First-principles data

harmonic transition-state theory on RPBE//rev-vdW-DF2 run on surface reaction Al(C2H5)3Cl_ads → Al(C2H5)2Cl_ads + C2H5_ads at the Al-terminated (001) surface of θ-CuAl2 finished: log10 of the forward rate coefficient in s⁻¹ at 200 °C = 8.2, log10 of the forward rate coefficient in s⁻¹ at 300 °C = 8.9, log10 of the forward rate coefficient in s⁻¹ at 400 °C = 9.4, log10 of the reverse rate constant in s⁻¹ at 300 °C, per site at unit coverages = 4.3
harmonic transition-state theory on rev-vdW-DF2 run on the reaction Ir(MeCp)* + O* → Ir(cyclo[C(CH2)CHCHCHCH])* + OH* on Ir(211) (remark: this method missed its lab check on barriers) finished: log₁₀(k1/s⁻¹), forward step, per site with θ = 1 for each adsorbed reactant, T = 200 °C = 1.5, log₁₀(k1/s⁻¹), forward step, per site with θ = 1 for each adsorbed reactant, T = 300 °C = 3.3, log₁₀(k1/s⁻¹), forward step, per site with θ = 1 for each adsorbed reactant, T = 400 °C = 4.7, log10 of the reverse rate constant in s⁻¹ at 300 °C, per site at unit coverages = -1.6
harmonic transition-state theory on RPBE//rev-vdW-DF2 run on reaction WH2(Cp)* → WH2* + (Cp)* on W(110) (remark: DFT didn't follow the whole path) finished: log10 of the forward rate coefficient in s⁻¹ at 200 °C = -9.4, log10 of the forward rate coefficient in s⁻¹ at 300 °C = -5.8, log10 of the forward rate coefficient in s⁻¹ at 400 °C = -3.3, log10 of the reverse rate constant in s⁻¹ at 300 °C, per site at unit coverages = -0.7
harmonic transition-state theory on RPBE//rev-vdW-DF2 run on CH3NC(CH3)NCH2* dissociation to CH3NC(CH3)NCH* + H* at the (0001) surface of ruthenium finished: log10 of the forward rate coefficient in s⁻¹ at 200 °C = 8.9, log10 of the forward rate coefficient in s⁻¹ at 300 °C = 9.7, log10 of the forward rate coefficient in s⁻¹ at 400 °C = 10.2, log10 of the reverse rate constant in s⁻¹ at 300 °C, per site at unit coverages = 7.4, reactive sticking coefficient at 300 °C (log10) = 0.0